{"formula": "FeO(SO4)", "sg": "C2/c, #15", "xc": "r²SCAN+U", "formation enthalpy [eV/atom]": -1.3}